Q: What does r²SCAN on HSE06 geometries give for a Co_Si center in zincblende Si₀.₅Ge₀.₅ (an ordered alloy, charge -2, spin 3/2, about Td symmetry, nucleus: Co with 4 Ge at 2.36 Å, part of the defect and with the most spin) (remark: not checked against measurements)?
A: The quadrupole coupling eQVzz/h of ⁵⁹Co is 0.00 MHz.